rev-vdW-DF2 gives a 6-atom Ni cluster on bare rutile TiO2(110) (unreacted with the surface) (remark: the same calculation in r2SCAN+rVV10 missed its lab check; depends on the slab's thickness) an energy of the heaped or upright form less the flat-lying form of -0.37 eV.

HISS predicts that an N dangling bond back-bonded to two Si with H added, near the interface of Si3N4 with the polar faces of Al0.25Ga0.75N (3.3 Å into the amorphous Si3N4 from interface 1, the metal face, (0001), of Al0.25Ga0.75N against Si3N4) (remark: one site in one model; shallow levels aren't counted; a lower structure may be missing) has a stable charge across the gap of Al0.25Ga0.75N of 0.00 e.